DFT results

Within PBEsol+SOC, TaRhCoPt (Pmmm) is found to have an electronic DOS in a window of about ±0.2 eV centered on the Fermi energy of 0.540 states/eV per atom, a maximum spin magnetic moment on a single atom of 0.665 Bohr magnetons and a maximum absolute m_orb over all atomic sites of 0.018 Bohr magnetons. Within r2SCAN-L, Ta4Mo3 (I4/mmm) (under uniaxial strain of +1% in the [100] direction) is found to have an electronic DOS in a window of about ±0.2 eV centered on the Fermi energy of 0.889 states/eV per atom, a strain energy of 0.884 meV per atom and a longitudinal stress in uniaxial tension (+) or compression (−) of 2.093 GPa.